| crystal | method | formation energy [eV/atom] |
|---|---|---|
| MAX-phase V2GaN | r2SCAN | -0.86 |